DFT results

## Cd3TeO6 (space group P21/c)
r²SCAN results
E$_{f}$: -1.30 eV per atom

## tetragonal K$_{3}$NbO$_{8}$ (space group I$\bar{4}$2m, No. 121)
r²SCAN results
E$_{f}$: -1.54 eV per atom

## trigonal InBiPbCl$_{6}$ (space group P$\bar{3}$1c, No. 163)
r²SCAN+rVV10 results
E$_{f}$: -1.21 eV per atom

## CsKBeH4 (space group Cmcm)
r²SCAN results
E$_{f}$: -0.33 eV per atom

## V2MoTe6 (space group C2/m)
r²SCAN+rVV10 results
E$_{f}$: -0.35 eV per atom

## Hf2N (space group I41/amd)
r²SCAN results
E$_{f}$: -1.32 eV per atom

## KAgCrBr6 (space group P312)
r²SCAN+U+rVV10 results
E$_{f}$: -0.93 eV per atom

## trigonal Cr$_{2}$PtTe$_{6}$ (space group P$\bar{3}$1m, No. 162)
r²SCAN+rVV10 results
E$_{f}$: -0.37 eV per atom

## monoclinic Li$_{2}$MnHP$_{2}$O$_{8}$ (space group P2$_{1}$, No. 4)
r²SCAN+U results
E$_{f}$: -2.34 eV per atom

## orthorhombic Pa$_{2}$Ba$_{2}$O$_{7}$ (space group Imma, No. 74)
r²SCAN results
E$_{f}$: -3.69 eV per atom

## rhombohedral SnCu$_{2}$Sr (space group R$\bar{3}$m, No. 166)
r²SCAN results
E$_{f}$: -0.28 eV per atom

## tetragonal IrRhBaSi$_{2}$ (space group I$\bar{4}$m2, No. 119)
r²SCAN results
E$_{f}$: -0.93 eV per atom

## triclinic C$_{10}$H$_{9}$N$_{3}$O$_{2}$S (space group P$\bar{1}$, No. 2)
r²SCAN+rVV10 results
E$_{f}$: -0.12 eV per atom

## monoclinic Mn$_{2}$Na$_{3}$SbS$_{6}$ (space group C2/m, No. 12)
r²SCAN results
E$_{f}$: -0.99 eV per atom

## monoclinic C$_{16}$H$_{13}$Cl$_{2}$N$_{3}$S (space group C2/c, No. 15)
r²SCAN+rVV10 results
E$_{f}$: -0.03 eV per atom

## rhombohedral TaZr$_{3}$N$_{4}$ (space group R$\bar{3}$m, No. 166)
r²SCAN results
E$_{f}$: -1.71 eV per atom

## rhombohedral Sn$_{3}$CaI$_{8}$ (space group R$\bar{3}$m, No. 166)
r²SCAN+rVV10 results
E$_{f}$: -0.85 eV per atom

## monoclinic Pt$_{2}$CdK$_{2}$O$_{6}$ (space group C2/m, No. 12)
r²SCAN results
E$_{f}$: -1.13 eV per atom

## monoclinic AuAgK$_{2}$Cl$_{6}$ (space group C2/m, No. 12)
r²SCAN+rVV10 results
E$_{f}$: -1.28 eV per atom

## monoclinic Rh$_{4}$GeSb$_{3}$ (space group Pm, No. 6)
r²SCAN results
E$_{f}$: -0.54 eV per atom

## V2Pd5Au5 (space group P-1)
r²SCAN results
E$_{f}$: -0.17 eV per atom

## triclinic Pt$_{3}$Ba$_{4}$O$_{9}$ (space group P1, No. 1)
r²SCAN results
E$_{f}$: -1.93 eV per atom

## AuAsSe4 (space group P-1)
r²SCAN+rVV10 results
E$_{f}$: 0.03 eV per atom

## monoclinic Ga$_{2}$InNaI$_{4}$ (space group P2/m, No. 10)
r²SCAN+rVV10 results
E$_{f}$: -0.60 eV per atom

## CsYP2O7 (space group P21/c)
r²SCAN results
E$_{f}$: -2.92 eV per atom

## SrSnSi (space group C2/m)
r²SCAN results
E$_{f}$: -0.46 eV per atom

## AgTe2Se (space group R3m)
r²SCAN+rVV10 results
E$_{f}$: 0.04 eV per atom

## Mg5(CO3)4(OH)2·4H2O (space group P21/c)
r²SCAN+rVV10 results
E$_{f}$: -1.81 eV per atom
experiment: formation enthalpy -6514.9 kJ/mol for Mg5(CO3)4(OH)2(H2O)4 (hydromagnesite, 298.15 K)

## monoclinic PtCo$_{3}$Fe (space group P2$_{1}$/m, No. 11)
r²SCAN results
E$_{f}$: -0.07 eV per atom

## monoclinic Pd$_{2}$Ca$_{3}$Sb$_{4}$ (space group C2/m, No. 12)
r²SCAN+rVV10 results
E$_{f}$: -0.87 eV per atom

## monoclinic NbBr$_{3}$Cl (space group C2/m, No. 12)
r²SCAN+rVV10 results
E$_{f}$: -1.19 eV per atom

## tetragonal In$_{2}$PtPdCa (space group P4/nmm, No. 129)
r²SCAN results
E$_{f}$: -0.73 eV per atom